AlCu₂O₄Sc (space group C2/m, monoclinic) (+1% strain along [010], no Poisson relaxation) was studied in DFT-PBEsol, where its mean electron effective mass equals 0.65 m_e.

Within DFT-PBE, Cs₂Pt₃S₂Se₂ (space group Fmm2, orthorhombic) ((001) biaxial strain, ε = -2%) (remark: doubtful) is found to have a mean electron effective mass of 1.01 m_e.

Within DFT-PBEsol, Ge₃Hf₃N₈ (space group R3, rhombohedral) is found to have a mean electron effective mass of 0.31 m_e.

AlInN₂ (space group P-6m2, hexagonal) (at the lattice parameters of ScAlN₂) was studied in DFT-r2SCAN, where its mean electron effective mass equals 0.20 m_e.

CsInOS (space group Pmm2, orthorhombic) was studied in DFT-PBE, where its mean electron effective mass equals 0.29 m_e.

Mg2TiGeO6 (space group R3) (-2.4% biaxial strain in the (10-10) plane) was studied in AM05, where its mean electron effective mass equals 1.37 m_e.

Within DFT-PBE, zirconium silicate (ZrSiO₄) (space group Pmma, orthorhombic) is found to have a mean electron effective mass of 0.99 m_e.

Sr2GaSbO6 (space group Fm-3m) (-1% biaxial strain in the (110) plane) was studied in rSCAN, where its mean electron effective mass equals 0.23 m_e.